Simulation summary

* orthorhombic Y2InGaN4 (space group No. 38): r2SCAN+D3(BJ) conduction-band effective mass 0.23 mₑ
* tetragonal Na2RbPS4 (space group No. 121): r2SCAN (remark: without LO-TO splitting) highest Γ-point phonon frequency 535 cm⁻¹
* trigonal MgPbSe2 (space group No. 164): SCAN hole eff. mass (directional harmonic avg.) 0.278 mₑ
* AgIn2BiS2 (space group I-4m2): SCAN (remark: doubtful: it includes the strain energy of another functional's geometry) E_form -0.3 eV per atom
* Cr3Co4Ge2 (space group P-3m1): HSE06 (remark: doubtful: the cell isn't fully relaxed) V/N 12 Å^3/atom
* rhombohedral CdHgZn2Se4 (space group No. 160): r2SCAN conduction-band effective mass 0.07 mₑ
* tetragonal NiIn2 (space group No. 140): r2SCAN (remark: without LO-TO splitting) highest Γ-point phonon frequency 201 cm⁻¹
* tetragonal Fe2Pt3 (space group No. 139): MACE-MPA-0 (machine-learned potential) lowest optical-branch frequency at the BZ center (negative for an imaginary mode) 70.16 cm⁻¹
* tetragonal SrAg2Se2 (space group No. 139): PET-OMat-S (machine-learned potential) C44 7.62 GPa, ν (Hill average) 0.357, longitudinal wave velocity of the polycrystalline aggregate 3.338 km s⁻¹, transverse sound velocity vt of the polycrystalline aggregate 1.574 km s⁻¹, Debye temperature ΘD from the average sound velocity 182.7 K
* Ca3SnTe4 (space group Pm-3m): r2SCAN E_form -1.5 eV per atom
* tetragonal SrGa2SiN4 (space group No. 121): PET-MAD-S 1.6 (machine-learned potential) B0 151 GPa
* Mg3BN3 (space group P4/mmm): PBEsol calculated lowest direct bandgap 0.403 eV